DFT results

| Crystal | Space group | Method | Remark | net magnetization [μB per atom] |
|---|---|---|---|---|
| Ba2CuO4 | I4/mmm | r2SCAN+rVV10 | - | 0.00 |
| Na(HF)2F·H2O | Cc | r2SCAN+rVV10 | - | 0.00 |
| SrCu2ThTe4 | No. 164 | HSEsol | - | 0.00 |
| PtSnSe | No. 31 | PBE | - | 0.00 |
| MgVO4H2 | No. 13 | r2SCAN+D3 | - | 0.12 |
| MnPdGa | No. 194 | r²SCAN | - | 1.35 |
| Ag2FeO4 | No. 62 | r²SCAN | - | 0.00 |
| Rb2Zr2O5 | No. 187 | r²SCAN | - | 0.00 |
| Ba2EuTaO6 | No. 148 | r²SCAN | - | 0.00 |
| Co3Fe3O8 | No. 166 | r²SCAN | - | 0.64 |
| BaF2 | P-62m | r²SCAN | - | 0.00 |
| Mn2F7 | No. 4 | r2SCAN+U | the magnetic order is undecided | 0.78 |